First-principles data

Within rVV10, HfPt2S2Se4 in Cm (remark: doubtful) is found to have a hole effective mass (harmonic mean over directions) of 0.590 mₑ.

Within GGA-PBEsol, ordered Cs₀.₅Rb₀.₅HI₂ in I422 is found to have a hole effective mass (harmonic mean over directions) of 0.823 mₑ, a G_VRH of 4.49 GPa, a polycrystalline Young's modulus (Hill) of 11.63 GPa, a stiffness matrix element C11 of 16.42 GPa and a stiffness matrix element C12 of 9.22 GPa.

LaKSe₂ in P3̄m1 was studied in LMBJ, where its hole effective mass (harmonic mean over directions) equals 0.965 mₑ.

KNaCa2I2Br4 in Amm2 was studied in r²SCAN (remark: doubtful), where its hole effective mass (harmonic mean over directions) equals 1.141 mₑ.

K4ZnBi2 in R-3m was studied in GGA-PBEsol (remark: doubtful), where its hole effective mass (harmonic mean over directions) equals 1.379 mₑ.

AlInBeSe₃S in P1 was studied in r²SCAN, where its hole effective mass (harmonic mean over directions) equals 0.540 mₑ, its maximum zone-centre vibrational frequency of the computational cell equals 505.6 cm^-1 and its energy relative to the composition-weighted average of BeInAlSe₄ and BeInAlS₄ in their I4̄ forms equals 3.754 meV/atom.

MgCa₂S₃ in P3̄m1 was studied in LDA, where its hole effective mass (harmonic mean over directions) equals 0.475 mₑ.

Within rev-vdW-DF2, GeGaAsSe in P3m1 (remark: doubtful: the gap is so narrow that the bands may be inverted) is found to have a hole effective mass (harmonic mean over directions) of 0.176 mₑ.